Within DFT (r2SCAN), a (001)-oriented Sc3Tl3Te2Se4 surface [C2/m, No. 12] (remark: may be polar) is found to have a surface formation energy of 0.58 J/m².